Computed values

At the rev-vdW-DF2//r2SCAN+rVV10 level, the reaction C (second layer) + Si (top layer) → C (top layer) + Si (second layer) (direct exchange between the top two layers; the two bonded atoms swap places directly, with no adatom or vacancy to help) on Cl-covered Si(001)-2×1, strained by −3.0% in its plane (2.22 nm² cell) (remark: not checked against measurements) shows an energy of reaction of 1.41 eV.
According to rev-vdW-DF2, CCHCHCHCCH2CH2CO* + O* -> CCHCHCHCCHCH2CO* + OH* on Rh (211) (remark: not checked against measurements) has an energy of reaction with all species adsorbed separately of -0.55 eV.
At the ωB97M-V//r2SCAN+rVV10 level, InMe3 adsorbed on fluorinated α-Al2O3(0001), with 15.3 bridging F per nm² (adsorbed as the whole molecule, 0.73 per square nanometre) (remark: not checked against measurements) shows an adsorption energy, defined as E(adsorbate/surface) − E(surface) − E(free adsorbate) of -0.47 eV.
At the r2SCAN ΔSCF level, a Zn atom (neighbours O at 1.98, 2.01, 2.03 and 2.03 Å; nearest metal Zn at 2.90 Å; 1.84 Å from the defect) at an O vacancy (charge +2; the missing O was bonded to 1 In, 1 Ga and 2 Zn; nearest metals Zn at 1.8 Å, In at 2.1 Å, Zn at 2.5 Å, Ga at 2.7 Å and Zn at 3.1 Å) in amorphous InGaZnO_x (In/Ga/Zn molar ratio 2/1/3) (remark: not checked against measurements; a learned potential made the glass; includes a lasting rearrangement of the glass; without the cell's charged background, about 0.2 eV higher per unit of positive charge) shows a Zn 2p core-level binding energy shift relative to the Zn average in the defect-free film of 0.88 eV.
According to PBEsol on r2SCAN geometries, copper impurity atoms dissolved in tetragonal iridium dioxide (IrO2) (space group P42/mnm, No. 136) (element-rich limits at μ_i = μ_i(pure element) or where a vacancy formation energy reaches zero, other compounds neglected) (remark: not checked against measurements; a structure wasn't relaxed in its final electronic state; this route is in doubt) has an activation energy for interstitial diffusion at equilibrium under Ir-rich conditions, referenced to the most stable site of 2.30 eV and an activation energy for interstitial diffusion at equilibrium under O-rich conditions, referenced to the most stable site of 4.95 eV.
According to HSE06 (relaxed in HSE06), an interstitially incorporated O2 molecule in underdense amorphous InGaZnO4 (density 5.24 g cm⁻³) (E_F = E_CBM, with respect to O2(g)) (remark: a learned potential made the glass; not checked against measurements, and a related check on crystals missed; without dispersion) has a s.d. of the q = 0 defect formation energy (DFE) among sites next to voids of 0.12 eV and a s.d. of the q = -2 defect formation energy (DFE) among sites next to voids of 0.39 eV.
At the r2SCAN+rVV10 level, the reaction Si-O + H2 → Si-H + H-O of one molecule with one Si-O bond in P-doped amorphous SiO2 (PSG) with eight Si atoms for every P atom (simulation cell Si32P4O74) (at one 1.63 Å bond picked for a low product, with the attacked Si bonded to 4 O, and the leaving O to 2 Si at an angle of 156° to the bond, in the product) (remark: the glass is a bond-switching model) shows a net atomic charge on the attacked Si (Bader) of 3.13 e, an atoms-in-molecules (AIM) net charge of the leaving oxygen of -1.48 e, a Bader charge of the molecule's attacking hydrogen of -0.67 e and a Bader charge on the transferred H atom of 0.67 e.
According to LAK on r2SCAN geometries, a Ga atom (bonded to 4 O at 1.86 to 1.90 Å) (the higher in coupling of 2 such) in amorphous InGaZnO_x (In/Ga/Zn molar ratio 1/4/1) (no defects, quench #1) (remark: such values missed their lab check; a learned potential made the glass) has a ⁷¹Ga quadrupole coupling constant (C_Q) of 21.7 MHz.
According to DD-r2SCAN, Ni incorporated on the B sublattice in cubic boron nitride (BN) (space group F-43m, No. 216) (most favourable atomic arrangement for each defect charge) (remark: not checked against measurements) has a diagonal component of the isotropic elastic dipole tensor, P_11 = P_22 = P_33 (charge state 0, positive for lattice expansion) of 21.9 eV.
According to B3LYP-D4/C-PCM with no outer waters, aqueous-phase [Co(C2H3N4)(H2O)5]+ (octahedral, quartet, ligand bound by 1 ring N; ligand, in any protonation state: 3-amino-1,2,4-triazole) has a bond distance d(O–H) for the H with the most positive atomic charge of 0.971 Å, a zero-point energy (ZPE) of 496.3 kJ mol⁻¹ and a number of atoms directly bonded to the cobalt atom of 6.
At the transition-state theory on optB88-vdW//r2SCAN+rVV10 level, the reaction [C5H7O2]* + Hf(NMe2)4 → NMe2* + [C5H7O2]Hf(NMe2)3* (Hf(NMe2)4 = tetrakis(dimethylamido)hafnium) at a full inhibitor layer of acetylacetone (enol) (bound by Hacac → C5H7O2* + ½ H2; 3.3 per nm²) on clean Mo(110) (A = 1.54 nm², P = 10 Pa) (remark: not checked against measurements; a higher saddle may lie on the way; an unconfirmed saddle; the product can fall back, so it assumes a further step that takes 1 s; with estimated vibrations) shows a log10 of the net turnover frequency in s⁻¹ at 150 °C, neglecting competing reactions of -30.0, a log10 of the net turnover frequency in s⁻¹ at 250 °C, neglecting competing reactions of -26.5 and a log10 of the net turnover frequency in s⁻¹ at 350 °C, neglecting competing reactions of -25.3.
At the r2SCAN with HSE06 band edges level, Y incorporated on the Hf sublattice in orthorhombic HZO (HfZrO4) (space group Cmmm, No. 65) (μ_i = μ_i(pure element) for every species) (remark: not checked against measurements) shows a formation energy ΔE_f with the Fermi level at the center of the bandgap of 0.86 eV and a defect charge state q (E_F at midgap) of -1 e.
At the GGA-PBEsol level, substitutional V (Cu site) at the 1/2⟨110⟩ dislocation of edge character in cubic copper (Cu) (space group Fm-3m, No. 225) (b = 1/2⟨110⟩, line direction ⟨112⟩, slip plane (111), defect spacing of 8.7 Å along the line) shows a shortest interatomic distance to V in the bulk crystal of 2.54 Å, a Lowdin charge of V, bulk of -0.10 e and a Hirshfeld moment on the V atom in the bulk crystal of 1.07 μB.
At the r2SCAN ΔSCF on r2SCAN+rVV10 geometries level, a C atom (in C8H21HfO4; bonded to 3 H and C; C-C 1.52 Å; one of 2 alike) of reacted Hf(OEt)4 (turned into C8H21HfO4 (with H from the slab, on O)) on (101) face of alpha-cristobalite SiO2 carrying 4.9 hydroxyls per square nanometre as single silanols (areal coverage of 0.61 per square nanometer) (remark: not checked against measurements; other products may be lower) shows a core-level C 1s binding-energy shift (relative to C bonded to 3 H and C in gaseous Hf(OEt)4) of -0.62 eV, an initial-state part of the C 1s shift (relative to C bonded to 3 H and C in gaseous Hf(OEt)4) of 0.11 eV and a final-state (screening) part of the C 1s shift (relative to C bonded to 3 H and C in gaseous Hf(OEt)4) of -0.73 eV.
At the rev-vdW-DF2 level, 2L In2S3 (α-In2Se3 type, fourfold sides inward, AcBbA BcCaB) (anions in capital letters, lowest plane first, field D/ε0 applied along the stacking axis, positive bottom to top, atoms not allowed to move, steps give the vacuum over the slab relative to that under it, omitting the drop the field alone would produce) (remark: not checked against measurements) shows an electrostatic potential difference at 2 V/nm (above minus below, excluding the applied field's own drop) of 3177.6 mV.
At the transition-state theory on r2SCAN+rVV10 level, tetrakis(dimethylamido)hafnium adsorbed on a full inhibitor layer of 1,3-dimethylimidazol-2-ylidene (bound by IMe → C5H7N2* + ½ H2; 3.8 per nm²) on clean Ru(0001) (A = 1.57 nm², P = 10 Pa) (remark: not checked against measurements; with estimated vibrations) shows a log₁₀ of the equilibrium fractional surface coverage of the undissociated molecule at 250 °C, reactions excluded of -9.0.